Crystal; Symmetry; Theory; Magnetization M [μB/atom]
Na2CdSnS4; I-4; DFT-HSE06; 0.0